DFT results

According to r2SCAN, GeAs2O7 (space group P-1) has an elastic constant (C44) of 63.4 GPa, an elastic constant (C55) of 51.4 GPa, an elastic constant (C66) of 34.9 GPa, an elastic constant (C14) of 10.9 GPa, an elastic constant (C15) of 12.6 GPa and an elastic constant (C16) of -11.7 GPa.
At the r2SCAN+rVV10 level, Rb3NbS4 (space group Pnma) shows an electron density of states mass of 2.6 m_e, an effective density of conduction states at 300 K of 1.1e+20 per cm³, a distance to the next conduction band of 0.02 eV, a hole mass of 3.7 m_e, a hole density of states mass of 3.3 m_e and an effective density of valence states at 300 K of 1.5e+20 per cm³.